{"compound": "Au10InSn", "space_group": "C2/m", "method": "PET-OMat-S (machine-learned potential)", "E_f [eV/atom]": -0.07}
{"compound": "Sn2Cu2Pd", "space_group": "P-6m2", "method": "r2SCAN", "E_f [eV/atom]": -0.08}
{"compound": "SnTaZrSe6", "space_group": "P3m1", "method": "optB88-vdW", "E_f [eV/atom]": -0.81}
{"compound": "ZnGe4O9", "space_group": "C2", "method": "PBEsol", "E_f [eV/atom]": -1.56}
{"compound": "In2Ir2YMg", "space_group": "P-3m1", "method": "HSE06", "E_f [eV/atom]": -0.50}
{"compound": "ordered GaP0.4As0.2Sb0.4", "space_group": "R3m", "method": "LDA", "remark": "doubtful: it includes the strain energy of another functional's geometry", "E_f [eV/atom]": -0.20}
{"compound": "Cd2Ba", "space_group": "P6/mmm", "method": "LDA", "E_f [eV/atom]": -0.33}
{"compound": "AgAu2CuCs4", "space_group": "Pmm2", "method": "AM05", "E_f [eV/atom]": -0.01}
{"compound": "RbCsSc2Se4", "space_group": "P-6m2", "method": "vdW-DF3-opt2", "remark": "doubtful: it includes the strain energy of another functional's geometry", "E_f [eV/atom]": -1.66}
{"compound": "W2ZrS2Se4", "space_group": "C2", "method": "rev-vdW-DF2", "remark": "doubtful: it includes the strain energy of another functional's geometry", "E_f [eV/atom]": -0.74}
{"compound": "Al4NbHf", "space_group": "F-43m", "method": "PBEsol", "E_f [eV/atom]": -0.37}
{"compound": "Sn2AgMg", "space_group": "P4/mmm", "method": "r2SCAN", "E_f [eV/atom]": 0.03}
{"compound": "Ga3ZnPt4Ge4", "space_group": "P-43m", "method": "HSE06", "E_f [eV/atom]": -0.54}
{"compound": "InAu2", "space_group": "Cmc21", "method": "PET-OMat-S (machine-learned potential)", "remark": "doubtful: it relaxed to a cell whose proportions differ from the given one's by over 8%", "E_f [eV/atom]": -0.17}
{"compound": "AlZnAu2La", "space_group": "I-4m2", "method": "r2SCAN+SOC", "E_f [eV/atom]": -0.74}
{"compound": "TlRb3Cl4", "space_group": "I4/mmm", "method": "BLYP", "remark": "doubtful: it includes the strain energy of another functional's geometry", "E_f [eV/atom]": -1.82}
{"compound": "ordered Hg0.2Zn0.8S0.4Te0.6", "space_group": "R3m", "method": "MACE-MPA-0 (machine-learned potential)", "E_f [eV/atom]": -0.46}
{"compound": "MgAg2PbS4", "space_group": "P-42m", "method": "r2SCAN", "E_f [eV/atom]": -0.54}
{"compound": "HgCu2SiSe2S2", "space_group": "Fmm2", "method": "r2SCAN", "E_f [eV/atom]": -0.43}
{"compound": "Al2In2N3As", "space_group": "R3m", "method": "HSE06", "remark": "doubtful: it includes the strain energy of another functional's geometry", "E_f [eV/atom]": -0.41}
{"compound": "Ni6GaAs", "space_group": "P4/mmm", "method": "PBEsol", "E_f [eV/atom]": -0.30}
{"compound": "TiCs2I2Br4", "space_group": "I4/mmm", "method": "PET-OMAD-S+D3(BJ) (machine-learned potential)", "E_f [eV/atom]": -1.70}
{"compound": "IrCaN", "space_group": "P42/mmc", "method": "r2SCAN+SOC", "E_f [eV/atom]": -0.74}
{"compound": "BaSbO2Cl", "space_group": "Cmcm", "method": "r2SCAN+D3(BJ)-ATM", "E_f [eV/atom]": -2.37}
{"compound": "AgNaY2Sr2Se6", "space_group": "Amm2", "method": "HSE06", "E_f [eV/atom]": -1.77}
{"compound": "Zr3ZnC", "space_group": "Pm-3m", "method": "PBEsol", "E_f [eV/atom]": -0.46}
{"compound": "RuTiLiSb", "space_group": "F-43m", "method": "PET-OMat-S+D3(BJ) (machine-learned potential)", "E_f [eV/atom]": -0.64}
{"compound": "BGa2As2Sb", "space_group": "P3m1", "method": "SCAN", "E_f [eV/atom]": -0.09}
{"compound": "zinc aluminum selenide (ZnAl2Se4)", "space_group": "P-42m", "method": "PET-OMat-S+D3(BJ) (machine-learned potential)", "E_f [eV/atom]": -0.79}
{"compound": "InAgCsFrCl6", "space_group": "F-43m", "method": "r2SCAN+rVV10+SOC", "E_f [eV/atom]": -1.74}
{"compound": "ordered Sr0.5Ca0.5AuAs", "space_group": "Imm2", "method": "optPBE-vdW", "E_f [eV/atom]": -0.92}
{"compound": "AlB4N5", "space_group": "I-4m2", "method": "r2SCAN", "E_f [eV/atom]": -1.18}